Simulation summary

Crystal  Symmetry  Case  measured  Method  Remark  Result
B2 CaPd  -  (1 1 0) facet, 14.7 Å film  -  r²SCAN  -  work function 3.09 eV
Ag6 Pt7  R3̄m, #166  neutral silver antisite on the platinum site (Ag(Pt)) (6-fold site), 52-atom cell  -  vdW-DF-cx  -  density of states within about 0.4 eV of the Fermi level 0.527 states/eV per atom
MgRuGa  -  (110) film, about 14 Å thick  -  r²SCAN  -  work function 4.21 eV
Cl3 Mo1 O1  P2₁/c, #14  neutral chlorine-site vacancy (V(Cl)) (site 2 of 3), 40-atom cell  -  r²SCAN  -  net spin moment of the cell 7 μB; largest spin moment on one atom 0.579 μB
Ga1 La2 Pd1  P4/mmm, #123  (1 1 0) facet, 7.7 Å film  -  HSE06  -  work function 3.04 eV
wurtzite LiBr  -  (101̄0) facet, 3.6 Å film  -  r2SCAN+rVV10  -  electron affinity 1.45 eV
Hf4 In1 N1  P2/m, #10  -  -  PBEsol  doubtful: the average over energy may be far from the value at the Fermi level itself, and can even change the other way  density of states within about 0.4 eV of the Fermi level 0.617 states/eV per atom
Ba2 Bi1 Cu1 O6  I4/mmm, #139  neutral copper-site vacancy (V(Cu)), 40-atom cell, from the pure elements  -  r²SCAN  -  formation energy 4.89 eV
ordered PbS₀.₂₅Se₀.₇₅  P2₁/m, #11  (1 0 0) facet, 8.6 Å film  -  TASK  -  ionization energy 4.64 eV
BeO  P42/mnm  P substituting for O, 1 in 16  undoped BeO (P63mc): band gap = 10.5 eV  HSE06  -  calculated widest gap near the Fermi level 3.699 eV; calculated gap between filled and empty levels 2.031 eV; net spin moment of the cell 1 μB; largest spin moment on one atom 0.305 μB
ordered SnS₁.₅Te₀.₅  Pm, #6  -  -  HSE06+D3(BJ)  -  density of states within about 0.4 eV of the Fermi level 0.086 states/eV per atom
FeB-type TiSi  -  silver at the silicon position (Ag(Si)), 1 in 16  -  r2SCAN+SOC  doubtful: it includes the strain energy of another functional's geometry  substitution energy 2.56 eV
ordered Zr₀.₇₅Ti₀.₂₅O₂  Cmmm, #65  (1 0 0) facet, 10.1 Å film  -  HSE06  -  electron affinity 4.28 eV
Ga1 O1  P4₁2₁2, #92  (0 0 1) facet, 6.7 Å film  -  WC  -  work function 5.55 eV
Ce4 O3 S5  P4̄3m, #215  -  -  PBEsol  -  hole mass (harmonic mean over directions) 0.952 m_e; highest zone-centre vibration of the computed cell 351.4 cm⁻¹
double perovskite Sr₂CuWO₆  -  (1 0 0) facet, 8.0 Å film  -  HSE06  doubtful: it includes the strain energy of another functional's geometry  surface energy 1.00 J/m2
Cd1 Pb4 S5  Immm, #71  (0 1 0) facet, 11.7 Å film  -  MACE-MPA-0 (machine-learned potential)  -  surface energy 0.13 J/m2
Cd1 F4 Ni1  Cmmm, #65  -  -  PBEsol+U  -  largest spin moment on one atom 1.865 μB
Bi1 Mg2 O6 Rh1  R3, #146  cobalt at the rhodium position (Co(Rh)), 1 in 4  -  HSE06  -  calculated gap between filled and empty levels 1.215 eV
BaPd2Au4  I4/mmm  neutral Au vacancy, 28-atom cell, from the pure elements  -  optB88-vdW  doubtful: it includes the strain energy of another functional's geometry  formation energy 0.77 eV
Hg1 S2 Se1 Zn2  R3m, #160  arsenic at the sulfur position (As(S)) (next to 4 Zn), 1 in 8  -  HSE06  -  calculated gap between filled and empty levels 0.000 eV
Au3 Hf2  P4/nmm, #129  (1 1 0) facet, 9.9 Å film  -  r²SCAN  -  calculated band gap 0.00 eV
Al1 Cu1 Ni1 Zr1  P3̄m1, #164  neutral nickel-site vacancy (V(Ni)), 32-atom cell  -  BEEF-vdW  -  density of states within about 0.4 eV of the Fermi level 0.601 states/eV per atom
Ba1 Si2  Pnma, #62  -  band gap = 1.3 eV (orthorhombic Ba1 Si2 type, 300 K, indirect)  HSE06  -  calculated widest gap near the Fermi level 1.215 eV; calculated gap between filled and empty levels 1.215 eV
I2 Pb1  P3m1, #156  freestanding sheet, 1 layer  -  r2SCAN+rVV10  -  ionization energy 6.62 eV
Ge2 Pd1 Rh1 Sr1  I4̄m2, #119  neutral strontium-site vacancy (V(Sr)), 25-atom cell, from the pure elements  -  HSE06  doubtful: it includes the strain energy of another functional's geometry  formation energy 3.27 eV
I1 Np1 O1  P4/nmm, #129  -  -  rVV10  doubtful  density of states within about 0.2 eV of the Fermi level 1.284 states/eV per atom; spin polarisation near the Fermi level 100 %
Pt2 Se3 Te3 Ti1  P3m1, #156  bromine at the tellurium position (Br(Te)) (site 3 of 3), 1 in 12  -  r2SCAN+rVV10  doubtful: the cells may be in different spin or electronic states, so their differences needn't come from the stated change  density of states within about 0.4 eV of the Fermi level 0.371 states/eV per atom; spin polarisation near the Fermi level 31.92 %; net spin moment of the cell 1.51 μB; largest spin moment on one atom 0.577 μB
Fe7InCN  F-43m  -  -  r²SCAN  -  Poisson's ratio (Hill average) 0.317; longitudinal speed of sound in a polycrystal 6.108 km/s; transverse speed of sound in a polycrystal 3.160 km/s; elastic Debye temperature 465.7 K
Ir2 Sc4 Si1  R3̄m, #166  -  -  r²SCAN  -  density of states within about 0.2 eV of the Fermi level 0.460 states/eV per atom
Ga1 O1 Sc3  Pmmm, #47  -  -  BEEF-vdW  -  volume 17.1 Å³/atom
Mg2Cd3HgS6  Cm  Sb substituting for S (next to 3 Cd and 1 Mg), 1 in 18  -  PBEsol  -  substitution energy 2.96 eV